First-principles data

Task: estimate the rev-vdW-DF2 result for SrGa2 in P6/mmm (under uniaxial strain of -4.5% in the [1-100] direction) (remark: doubtful).
Answer: total energy per atom referenced to zero strain 20.39 meV per atom

Q: What does r²SCAN+rVV10 give for In8WSSe6 in P3m1?
A: The V/N is 28 Å³/atom.

Q: What does BLYP give for NiAl3 in Imm2 (cell parameters taken from TiAl3)?
A: The D(E) averaged from about 0.2 eV below to about 0.2 eV above EF is 0.537 states/eV per atom and the Fermi velocity averaged over the Fermi surface is 7.385 10⁵ m/s.

Task: estimate the DFT (PBEsol) result for TiTaCo3Al3 in Pmm2.
Answer: enthalpy of formation -0.2 eV/atom